| compound | case | method | remark | result |
|---|---|---|---|---|
| reaction Ru(tmm)* → Ru* + tmm* on Ru(10-11) | tmm: trimethylenemethane | harmonic transition-state theory on optB88-vdW//rev-vdW-DF2 | the same calculation in rev-vdW-DF2 missed its lab check on barriers; an earlier saddle may be higher | log10 of the forward rate constant in s⁻¹ at 200 °C 10.2; log10 of the forward rate constant in s⁻¹ at 300 °C 10.7; log10 of the forward rate constant in s⁻¹ at 400 °C 11.0; log10(k_rev/s⁻¹) at 300 °C, per site at unit coverages 9.6 |
| reaction MoO(OH)I2* + H* → MoOI2* + H2O* on the Mo(111) surface | - | harmonic transition-state theory on rev-vdW-DF2 | this method missed its lab check on barriers; the barrier may be far too high, as the path may not begin at the reactant's lowest pose; probably too high; only an estimate, as no saddle converged | log10 of the forward reaction rate per site in s⁻¹ at unit coverages and 200 °C -12.0; log10 of the forward reaction rate per site in s⁻¹ at unit coverages and 300 °C -7.4; log10 of the forward reaction rate per site in s⁻¹ at unit coverages and 400 °C -4.2 |